Computed values

Compound  Symmetry  Case  Method  Density of states within about 0.4 eV of the Fermi level [states/eV per atom]
cubic Ge3Hf4Si  Pm-3m, no. 221  -  MS2  0.278
orthorhombic LaN4NiZr2  Cmcm, no. 63  substitutional Zn impurity at the Ni site (Zn_Ni), 1 of 4 replaced  DFT-r2SCAN  0.318